compound  system  method  remark  segregation energy ΔE_seg from a bulk W substitutional site (negative if bound) [eV]
Mg at the Σ5 (210)[001] symmetric tilt grain boundary in bcc W  substituting on the most open W site, one solute atom per 0.90 nm²  r2SCAN meta-GGA  this method missed its lab check  -0.90